TaWC2 (C2/m)
functional: MACE-MPA-0 (machine-learned potential)
heat of formation: -0.23 eV atom⁻¹

Re4S5Te3 (Pm, No. 6)
functional: PBE+D3(BJ)
heat of formation: -0.23 eV atom⁻¹

AlN7Sc6 (R-3m, No. 166)
functional: PET-OMAD-S+D3(BJ) (machine-learned potential)
heat of formation: -2.10 eV atom⁻¹

C2HfSi (P3m1, No. 156)
functional: DFT (PBEsol)
heat of formation: -0.10 eV atom⁻¹

Bi2Pt (P-3m1, No. 164), initialized in the P-3m1 phase
functional: DFT (PBEsol)
heat of formation: -0.20 eV atom⁻¹

IPZn2 (R-3m, No. 166)
functional: DFT (PBEsol)
heat of formation: -0.18 eV atom⁻¹

C2ScTa (R-3m, No. 166)
functional: SevenNet-0 (machine-learned potential)
heat of formation: -0.76 eV atom⁻¹

SbSi (Fm-3m, No. 225)
functional: DFT (PBE)
heat of formation: 0.29 eV atom⁻¹